At the hybrid DFT (HSE06) level, trigonal C1 Ga2 N1 V4 [P3̄m1] (remark: doubtful: it includes the strain energy of another functional's geometry) shows an energy of formation of -0.73 eV per atom.